First-principles data

## SrGe2O3S2 in P2_1/c
r2SCAN meta-GGA results
per-atom electron population of the occupied Ge(4s) states: 0.7
VBM-referenced center of mass of the occupied Ge 4s partial DOS: -8.92 eV
per-atom electron population of the occupied Ge(4p) states: 1.2
VBM-referenced center of mass of the occupied Ge 4p partial DOS: -4.96 eV
per-atom electron population of the occupied O(2p) states: 5.0
VBM-referenced center of mass of the occupied O 2p partial DOS: -3.92 eV